We ran r2SCAN on Zn2CdS2Te(11-20) [P3m1, trigonal] (4.1 Å slab) and found that its E_surf is 0.28 J/m^2. We ran PET-MAD-S 1.6 (machine-learned potential) on neutral antisite Pd on the Rh sublattice (next to 3 In, 1 Pd, 3 Rh and 4 Y) in In2PdRh3Y2 [P3m1, trigonal] (32-atom supercell, referenced to the pure elements) and found that its formation energy E_f is -0.47 eV. When an ultrathin sheet of Pt2TaS3Se3 [Cm, monoclinic] (1L nanosheet) is calculated with HISS, the calculated energy band gap is 0.00 eV. When Sc4RuZnGa2 [R-3m] is calculated with r2SCAN, the ΔE_f is -0.64 eV/atom. When a neutral missing Ca atom in Ca2H3Br [P-3m1, trigonal] (54-atom supercell, referenced to the pure elements) is calculated with r2SCAN (remark: doubtful: the cell, or its vacuum, may be too small for this result), the formation energy E_f is 3.59 eV. We ran GFN1-xTB (tight binding) on Al2Ga4P3As3 [P-4m2, tetragonal] and found that its arithmetic mean of the Voigt and Reuss shear moduli is 32.55 GPa, its VRH Young's modulus is 82.33 GPa, its elastic modulus C11 is 109.4 GPa, its elastic modulus C12 is 25.32 GPa, its elastic modulus C13 is 42.29 GPa and its elastic modulus C33 is 86.77 GPa. When a (11-20) thin film of TlLi2AsI6 (thickness t ≈ 11 Å (ordered-cell indices)) is calculated with PBEsol, the lattice parameter along the a axis is 8.984 Å, the cell length b is 11.52 Å, the average nearest-neighbour interatomic distance is 2.840 Å and the thickness between the outermost atoms is 10.04 Å. When RuCs4O4 [C2/m, monoclinic] is calculated with HISS, the maximum spin magnetic moment on a single atom is 1.210 μ_B.